First-principles data

Task: estimate the rev-vdW-DF2//r²SCAN+rVV10 result for the reaction SiMe2(nOct)(NMe2) → C12H28NSi* + H* (by C-H scission, on the surface's metal atoms; SiMe2(nOct)(NMe2) = (dimethylamino)dimethyl(octyl)silane) on bare (100) face of TiN (1.78 nm² cell) (remark: r2SCAN+rVV10 missed its lab check on barriers; crowded by its periodic images).
Answer: activation barrier (from the adsorbed state) 1.81 eV and transition-state energy (relative to the separated reactants) 0.26 eV

Q: What does transition-state theory on rev-vdW-DF2//r²SCAN+rVV10 give for the reaction MoOCl4 → MoOCl3* + Cl* at a full inhibitor layer of butanethiol (bound by BuSH → C4H9S* + ½ H2; 6.1 per nm²), less one molecule per cell, on W(110) (clean surface) (1.48 nm² cell, gas at 10 Pa) (remark: not checked against measurements; from a constrained structure, not a true saddle; other bonds change too; the inhibitors move aside, over an unknown barrier; the product can fall back, so it assumes a further step that takes 1 s; the reference layer relaxed to a lower form; with estimated vibrations)?
A: The log10 of the net rate per site in s⁻¹, ignoring competing reactions (250 °C) is 4.1, the log10 of the net rate per site in s⁻¹, ignoring competing reactions (400 °C) is 3.6 and the log10 of the net rate per site in s⁻¹, ignoring competing reactions (550 °C) is 3.0.

Task: estimate the transition-state theory on optB88-vdW//r²SCAN+rVV10 result for tetrakis(dimethylamido)hafnium adsorbed on a full inhibitor layer of (3-aminopropyl)triethoxysilane (bound by APTES + H* → SiC7H18NO2* + C2H6O; 1.7 per nm²), less one molecule per cell, on amorphous HfO2 surface bearing 6.7 OH groups per nm² (1.19 nm² cell) (remark: not checked against measurements; one patch of a glass that a learned potential made; the reference layer relaxed to a lower form; with estimated vibrations).
Answer: Arrhenius activation energy of molecular desorption (250 °C) 1.60 eV, log10 of the rate constant of molecular desorption in s⁻¹ (150 °C) 3.2, log10 of the rate constant of molecular desorption in s⁻¹ (250 °C) 6.9 and log10 of the rate constant of molecular desorption in s⁻¹ (350 °C) 9.3

Task: estimate the optB88-vdW//r²SCAN+rVV10 result for the reaction O-H* + GaMe3 → O-GaMe2* + CH4 (GaMe3 = trimethylgallium) at a full inhibitor layer of (dimethylamino)trimethylsilane (bound by SiMe3(NMe2) + H* → SiC3H9* + C2H7N; 2.8 per nm²), less one molecule per cell, on amorphous SiO2 with 4.1 OH per nm² (1.45 nm² cell) (remark: not checked against measurements; one patch of a glass that a learned potential made; the slab has a lower form).
Answer: transition-state energy (relative to the separated reactants) 0.19 eV, activation barrier (from the adsorbed state) 0.88 eV, shift of the transition-state energy by the inhibitor (inhibited less uninhibited surface, each at its best site) 0.66 eV, reaction energy (from the separated reactants to the adsorbed products) -1.80 eV and reaction energy (from the separated reactants to the separated products) -1.52 eV

Task: estimate the RPBE//r²SCAN+rVV10 result for the reaction C6H9* + H2O → BuCCH + OH* at a full inhibitor layer of 1-hexyne (bound by BuCCH → C6H9* + ½ H2; 6.3 per nm²) on Ru(0001) (clean surface) (1.57 nm² cell) (remark: r2SCAN+rVV10 missed its lab check on layers' densities and losses; other bonds change too).
Answer: reaction energy (from the separated reactants to the adsorbed products) 1.24 eV, reaction energy (from the separated reactants to the separated products) 0.05 eV and desorption energy of the gaseous product -1.19 eV

Task: estimate the transition-state theory on r²SCAN+rVV10 result for the reaction [C6H6N]* + SiH3(NSi2H6) → NSi2H6* + [C6H6N]SiH3 at a full inhibitor layer of aniline (bound by aniline → C6H6N* + ½ H2; 5.4 per nm²), less one molecule per cell, on Cu(111) (clean surface) (1.48 nm² cell, gas at 10 Pa) (remark: not checked against measurements; a higher saddle may lie on the way; from a constrained structure, not a true saddle; other bonds change too; the by-product is still bonded; the top may be a constrained point on the way into the layer; with estimated vibrations).
Answer: log10 of the net rate per site in s⁻¹, ignoring competing reactions (150 °C) -16.8, log10 of the net rate per site in s⁻¹, ignoring competing reactions (250 °C) -13.6 and log10 of the net rate per site in s⁻¹, ignoring competing reactions (350 °C) -11.4